the elementary step Mo((CH$_3$)$_3$CN)2(N(CH$_3$)$_2$)2(ads) → Mo((CH$_3$)$_3$CN)2(N(CH$_3$)$_2$)(ads) + N(CH$_3$)$_2$(ads) on CH$_3$-precovered Mo(321) (5.4 CH$_3$ nm⁻²) (1.67 nm² cell) was studied in rev-vdW-DF2 (remark: this method missed its lab check on clean surfaces' barriers; the barrier may be far too high, as the path may not begin at the reactant's lowest pose; the saddle has no imaginary mode on a rigid slab; the layer rearranges into a higher form than its reference, and a lower one may exist; the search may have missed a lower arrangement of the layer), where its E$_{TS}$ relative to the gas-phase reactant equals -0.89 eV and its transition-state destabilization relative to the clean surface, both energies referenced to the gas (positive = less stable) equals 3.54 eV.

Within optB88-vdW//rev-vdW-DF2, SiBr$_3$N(CH$_3$)$_2$* → N(CH$_3$)$_2$* + SiBr$_3$* on the Mo/Si-terminated tetragonal MoSi$_2$(110) surface (remark: the same calculation in rev-vdW-DF2 missed its lab check; only an estimate, as no saddle converged) is found to have an E$_{TS}$ relative to the gas-phase reactant of -1.32 eV.

A Ga atom (bonded to 6 O at 1.86 to 2.29 Å) in amorphous In-Ga-O with In:Ga = 1:5 (defect-free, quenched sample 8) was studied in r2SCAN with semicore states (remark: such values missed their lab check; a learned potential made the glass), where its NQCC C_Q for Ga-71 equals -15.4 MHz.

the gas-phase protolysis MoHCp(CO)3 + CH3OH → MoH(CH3O)(CO)3 + CpH was studied in ωB97X-D3(BJ), where its ΔS$_{rxn}$ at 298 K and 1 bar equals 32.5 J/(mol K) and its zero-point energy correction to the reaction enthalpy equals -5.1 kJ mol⁻¹.

Within optB86b-vdW on r2SCAN geometries, dissolved Ir in TiSi$_2$ in Fddd (rich limits set by the pure elements or spontaneous vacancies, ignoring other compounds) (remark: not checked against measurements) is found to have a Q$_{int}$ (equilibrium, Ti-rich, from the most stable site) of 2.73 eV and a Q$_{int}$ (equilibrium, Si-rich, from the most stable site) of 3.74 eV.

Within RPBE, diffusion of the interstitial Al along the Σ13 (510)[001] symmetric tilt grain boundary in rock-salt TiN (remark: not checked against measurements) is found to have a migration barrier E$_m$, [001] direction of 0.52 eV.

In migration by the vacancy mechanism in Ti2CN in I41/amd (an ordered alloy, on Ti's site, paired with a vacancy of Ti) was studied in optB86b-vdW on r2SCAN geometries (remark: not checked against measurements), where its binding energy of the solute–vacancy pair (positive values mean binding) equals 0.14 eV.

Within DFT (r2SCAN), Ni at the Ir(111)/β-Si$_3$N$_4$(0001) coincidence interface (substituting on the most open Ir site, one solute atom per 1.60 nm², matched at 25:3 surface cells, rotated by 30°, Si3N4 strained by 3.2% and 3.2%) (remark: not checked against measurements; an idealized interface, with no sites tried inside the Si3N4) is found to have a segregation energy from substitutional solution in bulk iridium (negative when the solute is bound) of -0.46 eV.

Al(CH2CHCH2)(CH3)2 adsorbed on Al-terminated NiAl(100) was studied in detailed balance with unit sticking on optB88-vdW//rev-vdW-DF2 (remark: the same calculation in rev-vdW-DF2 missed its lab check on binding energies), where its log10 of the desorption rate constant in s⁻¹ at 200 °C equals -9.7, its log10 of the desorption rate constant in s⁻¹ at 300 °C equals -4.6 and its log10 of the desorption rate constant in s⁻¹ at 400 °C equals -1.1.

Within rev-vdW-DF2, RhF$_6$* → RhF$_5$* + F* on Rh(111) precovered with 5.0 C$_2$H$_5$/nm² (1.01 nm² cell) (remark: this method missed its lab check on clean surfaces' barriers; any barrier to entering the layer is left out) is found to have an E$_{TS}$ relative to the gas-phase reactant of -3.56 eV.

The band of the symmetric Si-C stretch of CH bonded to three Si (mixed with the Si-P stretch of PH2 bonded to Si; one mode per cell) at the reacting site after the step PH3(g) → PH2* + H* (at the two atoms of one dimer (bare Si and bare C)) on clean Si(001)-(2×1) surface (2.4 nm² cell) was studied in rev-vdW-DF2 (remark: not checked against measurements; the product may have lower forms; less sure, as it couples to atoms that were held), where its absolute IR intensity A per cell (E-field perpendicular to the surface) equals 4.6 km/mol.

an orthorhombic (Pca2_1) HfO$_2$(001) ferroelectric capacitor with Mo-terminated MoN(0001) electrodes at zero bias (8 cation planes thick, NiAs-type MoN strained to fit the film, abrupt single-domain model, polarization counted from cubic fluorite) was studied in LDA on r2SCAN+rVV10 geometries (remark: not checked against measurements; the electrode is strained by up to 5.7%), where its E$_⊥$ in the film (normal to the film plane, negative if opposing P) equals 3.5 MV/cm.

Within DFT (PBEsol), Cu substituting for Si at the coincidence interface of tetragonal MoSi2(110) with Si-terminated 3C-SiC(111) (one solute atom per 0.71 nm², matched at 4:9 surface cells, rotated by 0.1°, SiC strained by -2% and -2.3%) (remark: the same calculation in r2SCAN missed its lab check; an idealized interface, with no sites tried inside the SiC; includes a transfer of charge that parted faces wouldn't have) is found to have a Rice-Wang change in cleavage work per impurity atom (negative when embrittling), impurity left on the SiC side of the cleaved interface of 0.36 eV.

Within hybrid DFT (HSE06), As on N's site next to P on N's site in wurtzite GaN in P63mc (in its lowest form at each charge) (remark: not checked against measurements) is found to have a relaxation volume (charge state +2, electron reservoir at the VBM) of 29.8 Å^3, a relaxation volume in charge state +2 with the Fermi level at the conduction band minimum of 42.0 Å^3, a formation energy shift per percent of tensile biaxial (001) strain, q = +2, at E$_F$ = E$_V$ of -461 meV/%, a dE_f/dε for uniaxial stress ∥ [100] (ε > 0 in tension, q = +2, E$_F$ = E$_{VBM}$, min. over orientations) of -242 meV/% and a max. dE_f/dε over orientations (uniaxial stress ∥ [100], tensile ε > 0, q = +2, E$_F$ = E$_{VBM}$) of 12 meV/%.

a single Co adatom on Ta(110) with Pb in a quarter of its top layer was studied in RPBE (remark: the same calculation in r2SCAN+rVV10 missed its lab check on metal adatoms; the adatom is metastable, as it's lower once it enters or rearranges the surface; functionals disagree on its spin; the added element's arrangement is assumed), where its adsorption energy referenced to the isolated gas-phase atom (negative if bound) equals -3.879 eV.

Within HSE06 on r2SCAN geometries, an O atom (bonded to 3 Ga; 2.55 Å from the defect) at an O vacancy holding one H (charge -1; as H on metal; the missing O was bonded to 3 Ga; nearest metals Ga at 2.0 Å, Ga at 2.0 Å, Ga at 2.6 Å, Ga at 2.7 Å and Ga at 3.0 Å) in Ga$_2$O$_3$ with an amorphous structure (remark: such values missed their lab check; a learned potential made the glass; metals trap two of the electrons) is found to have a C_Q(¹⁷O) of 3.90 MHz.

phosphorus ingress at the Si/Ti-terminated (210) face of TiSi (axes b < c < a, 1.0 P atoms/nm², from its most stable site up to 2.15 Å deep to that 2.15 to 4.3 Å deep) was studied in r2SCAN+rVV10 on rescaled rev-vdW-DF2 geometries (remark: not checked against measurements; metastable, as a structure with a displaced host atom lies over 1 eV lower; the saddle leads to a state with a displaced host atom; not the effective barrier, as the route passes a lower minimum that would trap the atom), where its E$_{TS}$ − E$_{IS}$ without zero-point energy equals 1.33 eV.

Cu on Zn's site in ZnTe in F-43m (net spin 1 μB at charge 0 and 0 μB at charge -1) was studied in HISS (remark: such values missed their lab check), where its energy of the effective phonon mode at charge 0, 1D configuration coordinate for the 0/-1 transition equals 10 meV, its relaxation energy in charge state -1, from the equilibrium geometry of charge state 0 equals 0.11 eV, its Huang-Rhys parameter for charge state -1, from the relaxed geometry of charge state 0 equals 7.3, its energy of the effective phonon mode at charge -1, 1D configuration coordinate for the 0/-1 transition equals 12 meV and its 0 K emission peak width (FWHM) for capture of a CBM electron by the 0 charge state equals 0.10 eV.

Within DFT (r2SCAN), a Zn atom (bonded to 4 O; 3.56 Å from the defect) at interstitial H (charge +1; as a hydroxyl; nearest metals Ga at 2.4 Å, Zn at 2.6 Å, Zn at 2.7 Å, In at 2.7 Å and Ga at 3.0 Å) in a-InGaZnO (In:Ga:Zn = 2:1:3) (remark: not checked against measurements; a learned potential made the glass; without the cell's charged background, about 0.2 eV higher per unit of positive charge; with the core hole its sign may differ) is found to have an initial-state ΔBE(Zn 1s) vs. the Zn mean in the defect-free film of 0.22 eV and a Zn 1s binding energy shift in the initial-state approximation, relative to the same atom without the defect of 0.00 eV.

Within B2GP-PLYP-D3(BJ)//ωB97X-D3(BJ), the gas-phase dissociative ionization e⁻ + Sn(OEt)4 → Sn(OEt)3⁺ + OEt + 2 e⁻ (remark: not checked against measurements; a structure keeps a stray imaginary mode) is found to have a 0 K thermochemical threshold energy of 10.37 eV.

Within detailed balance with unit sticking on rev-vdW-DF2, CH3CHCH2 adsorbed on Si-terminated Mo5Si3(110) (remark: this method missed its lab check on binding energies) is found to have a log10 of the desorption rate constant in s⁻¹ at 200 °C of 3.6, a log10 of the desorption rate constant in s⁻¹ at 300 °C of 6.0 and a log10 of the desorption rate constant in s⁻¹ at 400 °C of 7.7.

Within PBEsol on HSE06 geometries, the point defect Mn$_{Ti}$ in anatase TiO$_2$ (charge -1, spin 2, about D2d symmetry) is found to have a spin population summed over all Mn atoms of 3.46 electrons, a spin population summed over all O atoms of 0.24 electrons and a spin population summed over all Ti atoms of 0.29 electrons.

Within CCSD(T) with measured sublimation enthalpies and rev-vdW-DF2's formation energy of the solid, the reaction Cu(P(CH3)3)(acac)(g) + 34 Al(CH3)2Cl(g) → CuAl2(s) + 15 AlH(CH3)2(g) + 17 Al(CH3)Cl2(g) + P(CH3)3(g) + CH2CCHCCH(g) + 3/2 C2H2(g) + 2 CO(g) + 16 CH3(g) (acac: acetylacetonate) is found to have a heat of reaction at 298 K (ΔH) of 46.78 eV.

The reaction O-Fe(C5H5)* + N2H4 → O-Fe(NHNH2)* + CpH (co-reactant's ligand exchange; following O-H* + FeCp2 → O-Fe(C5H5)* + CpH; the grafted Fe is bonded to one O and one OH of the surface) on α-cristobalite SiO$_2$(101) with 4.9 Q3 silanols (single Si-OH) per nm² (1.63 nm² cell) was studied in r2SCAN+rVV10 (remark: not checked against measurements), where its E$_{ads}$ of the unreacted molecule (negative = bound) equals -1.10 eV, its reaction energy from separated reactants to separated products equals 0.75 eV, its reaction energy at the most stable site found, from separated reactants to separated products equals 0.60 eV, its reaction energy from separated reactants to adsorbed products, before desorption equals -0.34 eV and its energy needed to release the adsorbed product into the gas phase equals 1.09 eV.